Calculated properties

formula, space group, theory, result
Ba4Ag3Ga, Pmm2, r2SCAN meta-GGA, L* value 76; redness (a*) 2; b* (CIELAB color) 13; colour coordinate C* (CIELAB) 13
TlIrO3, #148, r2SCAN+rVV10, magnetization M 0.0 μ_B/atom
La2InAl5, Amm2, r2SCAN meta-GGA, average QTAIM atomic volume of La 24.3 Å3; average QTAIM atomic volume of In 27.6 Å3; average QTAIM atomic volume of Al 21.9 Å3
Y8CN3S3, #166, r2SCAN meta-GGA, mean interband ε″ (800–2500 nm) 11
Sr4InP, #15, r2SCAN meta-GGA, bulk modulus 22 GPa
Tl3SBr, #12, r2SCAN + SOC, VB spin splitting 0.00 meV; linear spin-splitting coefficient for holes 0.00 eV Å; SOC-induced conduction-band spin splitting 0.00 meV; coefficient α of the linear-in-k spin splitting in the conduction band 0.00 eV Å
K2MnNp2Se6, #12, r2SCAN+rVV10, theoretical bandgap energy 0.9 eV
Np(SeO3)2 (neptunium(IV) selenite), #14, r2SCAN+U, number of electrons in occupied 2p states per O atom 4.8; occupied O 2p band center relative to the valence band maximum -3.01 eV
Nb2Cr4Zn3C3, #15, r2SCAN meta-GGA, average QTAIM charge of Nb 1.38 e; average QTAIM charge of Cr 0.89 e; average QTAIM charge of Zn -0.45 e; average QTAIM charge of C -1.66 e
Cs2SrPu3O12, #2, r2SCAN+U, E_above_hull 6 meV/atom; ρ 6.78 g/cm³
Y10RhCd3, P63/mmc, r2SCAN meta-GGA, V/N 28 A^3/atom
Ti3Mn2Pd, #123, r2SCAN meta-GGA, Ti 3d contribution to N(EF) in states per eV per Ti atom 0.22; Mn 3d contribution to N(EF) in states per eV per Mn atom 0.17; Pd 4d contribution to N(EF) in states per eV per Pd atom 0.092
C12H8CuI2N2O4, #14, r2SCAN+rVV10, elastic stiffness constant C46 -12.6 GPa
Y2MgFeC, #123, r2SCAN meta-GGA, mean interband ε″ (800–2500 nm) 21
Rb2Mn(SeO4)2·6H2O, #14, HSE06 hybrid DFT, theoretical bandgap energy 4.2 eV
Co2Ni5Cu, #71, r2SCAN meta-GGA, electric field gradient (EFG) Vzz at cobalt nuclei 3.31 ×10²¹ V/m²; cobalt electric field gradient (EFG) asymmetry parameter 0.02; Co quadrupolar coupling constant CQ (absolute value) 33.6 MHz; highest-frequency Co NQR line 7.21 MHz; electric field gradient (EFG) Vzz at copper nuclei -1.34 ×10²¹ V/m²; copper electric field gradient (EFG) asymmetry parameter 0.27
Th2CH2, #164, r2SCAN meta-GGA, hyperbolic window width 0.00 eV; mean interband ε″ (800–2500 nm) 20
Sr2CaSiO, #123, HSE06 hybrid DFT, theoretical bandgap energy 0.0 eV
K2Cr(CO3)(PO4), P21/m, r2SCAN+U, shortest C–O distance 1.23 Å; shortest P–O distance 1.54 Å; shortest Cr–O distance 1.98 Å; shortest K–O distance 2.50 Å
Pd2AuF6, C2/m, r2SCAN+rVV10, hole eff. mass (2° from ab-plane normal) 1.5 m₀; hole mass along the b-axis 2.4 m₀; hole effective mass at 2° from the a axis 7.2 m₀
CaAu8Ga4, #139, r2SCAN meta-GGA, small-sphere absorption in water over the 400–700 nm range 18 μm²/μm³; small-sphere absorption in water over the 700–1350 nm range 2.9 μm²/μm³
Cr4RhPd, F-43m, r2SCAN meta-GGA, volume scaling exponent of the magnetic moment 1.99; bulk modulus 117 GPa
C17H17NO5, #2, r2SCAN+rVV10, shortest C–H distance 1.08 Å; shortest C–O distance 1.21 Å; shortest C–N distance 1.34 Å; smallest carbon–carbon separation d_min 1.36 Å
Sr2AgGa3, #25, r2SCAN meta-GGA, formation enthalpy -0.5 eV per atom